DFT results

ordered Ge0.5Si2Sn0.5C2 in No. 156 ((0001) plane strained biaxially by +0.75%) was studied in rev-vdW-DF2, where its a-axis lattice constant equals 3.115 Å, its unit cell dimension c equals 16.17 Å, its ρ equals 4.296 g/cm³, its ⟨dNN⟩ equals 1.995 Å, its shortest Ge–neighbor distance in the first coordination shell equals 2.501 Å and its longest center-to-vertex distance in the Ge coordination polyhedron equals 2.501 Å.
Hf2TiN3 in No. 15 was studied in DFT-PBE, where its ρ equals 11.16 g/cm³, its ⟨dNN⟩ equals 2.205 Å, its a-axis lattice constant equals 5.455 Å, its cell length b equals 9.468 Å, its unit cell dimension c equals 5.459 Å and its angle β between the conventional lattice vectors a and c equals 109.4 deg.
InGa4As5 in I-4m2 was studied in revPBE+D3(BJ) (remark: doubtful: the gap is so narrow that the bands may be inverted), where its me* equals 0.02 m_0.
NaSb2NbO6 in No. 99 was studied in PBE+D3(BJ), where its volume equals 14 Å³ per atom.
Within GLLB-SC, wurtzite ZnS in P63mc (-1.5% uniaxial strain along [1-100]) is found to have a computed direct band gap of 3.494 eV. Experiment gives unstrained ZnS (2H, P63mc) a band gap of 3.91 eV (2 K, gap at Gamma).
Within DFT-PBEsol, trigonal magnesium arsenide is found to have a directionally averaged hole effective mass (harmonic mean) of 0.167 m_0.
SnGeO2 in R-3m was studied in DFT-PBEsol, where its formation enthalpy equals -0.8 eV atom⁻¹.
Within DFT-PBEsol, IrCo2PdSi4 in No. 6 is found to have a Pd-site bond length averaged over the 6 nearest neighbours of 2.465 Å.